Calculations on the reaction Se-Se + HBr → Se-Br + H-Se of one molecule with one Se-Se bond in a-GeSe₂ (at one 2.34 Å bond picked for a low transition state and for a low product, with the attacked Se bonded to 1 Se and 1 Ge, and the leaving Se to 1 Se and 1 Ge at an angle of 101° to the bond) with r²SCAN+rVV10 (remark: a learned potential made the glass; other bonds change too; the highest of 2 saddles; counted from a lower form of the glass) yield a ZPE correction to the barrier measured from the separated reactants (free gas and empty glass) of -0.01 eV.

Calculations on the reaction O-GaEt2* + O3 → O-GaEt(CH2CH2-OOOH)* (oxidant's insertion; following O-H* + GaEt3 → O-GaEt2* + C2H6; the grafted Ga is bonded to one O and one OH of the surface) on hydroxylated (101) surface of α-cristobalite SiO₂, 4.9 OH nm⁻², all single silanols (1.63 nm² supercell) with r²SCAN+rVV10 yield a zero-point energy correction to the transition-state energy relative to the separated reactants of -0.11 eV and a ZPE correction to the reaction energy, separated reactants → product of 0.15 eV.

With r²SCAN+rVV10, we obtain for the reaction Si-C + H2S → Si-SH + H-C of one molecule with one Si-C bond in hydrogenated amorphous silicon carbide (SiC:H) with 42% H (modelled as Si40C44H60) (at one 1.9 Å bond picked for a low transition state, with the attacked Si bonded to 4 C, and the leaving C to 4 Si at angles of 84°, 104° and 136° to the bond) (remark: the glass is a bond-switching model; rough, as the saddle's unstable mode wasn't resolved) a ZPE correction to the barrier measured from the separated reactants (free gas and empty glass) of 0.09 eV.